DFT results

LaCo2Bi2O7 in Cmc21
functional: PBE+U
average volume per atom: 14 Å3/atom

GaAl4As5 in Cm, -2% uniaxial strain along [001]
functional: DFT (r2SCAN)
average volume per atom: 23 Å3/atom